## In2Al3P3Sb2 (R3m)
DFT-r2SCAN results
cell length a: 4.173 Å
c: 51.67 Å
D_calc: 4.136 g/cm^3
mean nearest-neighbour (NN) spacing: 2.523 Å
minimum atomic pair distance r_min: 2.378 Å

## FePd7 (I4/mmm), neutral vacant Pd site (Va_Pd) (next to 2 Fe and 10 Pd), iron-rich, 32 atoms/cell
PET-OMat-S (machine-learned potential) results
energy of formation: 1.26 eV

## Y2Pd5Si2 (P4/mmm)
r²SCAN-L results
DOS near EF (about ±0.4 eV): 0.347 states/eV per atom

## ScCoP (Pnma), (010) surface plane, 3.7-Å-thick slab
DFT-PBEsol results
EA: 3.41 eV

## Hg2Zn3Se4Te (R3m), neutral vacant Zn site (Va_Zn) (next to 4 Se), 40 atoms per supercell, pure elements as reference
DFT-PBEsol results
energy of formation: 2.64 eV

## YSc2In3N6 (P4mm), neutral Sc antisite on the In site (Sc_In) (site 1 of 3), 48 atoms per supercell, pure elements as reference
PET-OMat-S (machine-learned potential) results
energy of formation: -4.30 eV

## IrBiS (Pca21), (100) surface, 6.1 Å film
HISS+SOC results
computed smallest direct gap: 0.966 eV

## V4NiGa (Cmmm), (100) surface plane, 9.8-Å-thick slab
DFT-HSE06 results
work function φ: 4.47 eV